hexagonal Al₅W (P6₃22), disorder due to antisite defects, long-range order parameter -0.01, where 1 is ordered and 0 random, atoms at rest, averaged over directions
functional: LDA + Kubo-Greenwood on PBEsol geometries
remark: not checked against measurements; a cell changed shape, which a film might not allow
ρ0: 107 micro-ohm cm

Rh (Fm-3m), randomly placed interstitial H atoms, 2.9 per 100 lattice sites, atoms at rest, averaged over directions
functional: r2SCAN + Kubo-Greenwood on PBEsol geometries
remark: not checked against measurements; the extrapolation to zero broadening is over 20% unsure; unreliable and perhaps mostly an artifact, as the method gives even the perfect crystal a sizable resistivity
ρ0: 0.82 micro-ohm cm
ρ_res/c (c = defect concentration): 0.28 μΩ cm per % of sites

cubic HfN (Fm3̄m), random distribution of Ta on the Hf sublattice, 2.9 per 100 lattice sites, or 6% of the Hf sites, atoms at rest, averaged over directions
functional: PBEsol + Kubo-Greenwood
remark: not checked against measurements; the extrapolation to zero broadening is over 20% unsure
ρ0: 6.6 micro-ohm cm
ρ_res/c (c = defect concentration): 2.3 μΩ cm per % of sites

cubic IrAl (Pm3̄m), disorder due to antisite defects, long-range order parameter 0.00, where 1 is ordered and 0 random, atoms at rest, averaged over directions
functional: PBEsol + Kubo-Greenwood
remark: not checked against measurements; the lattice partly rebuilt itself on relaxing; a cell changed shape, which a film might not allow
ρ0: 226 micro-ohm cm